CuVN in P4/nmm, at p = 12 GPa by DFT-HSE06 => DOS near E_F (about ±0.2 eV) 0.376 states/eV per atom
MoTiSiGe3 in C2, -0.75% biaxial strain in the (010) plane by DFT-r2SCAN => DOS near E_F (about ±0.2 eV) 0.362 states/eV per atom, strain energy E_s 1.617 meV per atom, average in-plane stress (σ_xx + σ_yy)/2 (tensile > 0) -2.670 GPa
C16 NiZr2 in I4/mcm by LAK => DOS near E_F (about ±0.2 eV) 0.879 states/eV per atom
FeMn3B2 in Fmm2 by optB88-vdW => DOS near E_F (about ±0.2 eV) 0.998 states/eV per atom
ZrGe in Cmcm, (001) plane strained biaxially by +1.5% by DFT-PBEsol => DOS near E_F (about ±0.2 eV) 0.333 states/eV per atom, Fermi velocity averaged over the Fermi surface 4.367 10⁵ m/s, strain energy E_s 5.918 meV per atom, average in-plane stress (σ_xx + σ_yy)/2 (tensile > 0) 3.386 GPa
SnInAu2Sb2 in R3m by DFT-PBEsol => DOS near E_F (about ±0.2 eV) 0.444 states/eV per atom, shear modulus (VRH average) 7.27 GPa, aggregate Young's modulus Y (VRH) 21.15 GPa, second-order elastic constant C11 89.82 GPa, second-order elastic constant C12 71.44 GPa, second-order elastic constant C13 77.37 GPa
AlCo2Si2 in P-3m1, (0001) plane strained biaxially by +1% by DFT-HSE06 => DOS near E_F (about ±0.2 eV) 0.229 states/eV per atom, strain energy E_s 2.753 meV per atom, average in-plane stress (σ_xx + σ_yy)/2 (tensile > 0) 3.712 GPa
HgP2 in I4122 by DFT-HSE06 => DOS near E_F (about ±0.2 eV) 0.026 states/eV per atom
NiCr in P4/mmm by MS2 => DOS near E_F (about ±0.2 eV) 1.152 states/eV per atom, Fermi velocity averaged over the Fermi surface 2.847 10⁵ m/s
AlGa2Pt2 in P-3m1, using the Ni2Ga2Al cell parameters by GAM => DOS near E_F (about ±0.2 eV) 0.156 states/eV per atom
ZnCuIrCa in R3m by DFT-PBEsol => DOS near E_F (about ±0.2 eV) 0.433 states/eV per atom, Fermi velocity averaged over the Fermi surface 5.169 10⁵ m/s, shear modulus (VRH average) 31.85 GPa, aggregate Young's modulus Y (VRH) 83.02 GPa, second-order elastic constant C11 183.6 GPa, second-order elastic constant C12 84.35 GPa
PbSnSr2Si in Pm, using the Sr2SnSiGe cell parameters by DFT-PBEsol => DOS near E_F (about ±0.2 eV) 0.330 states/eV per atom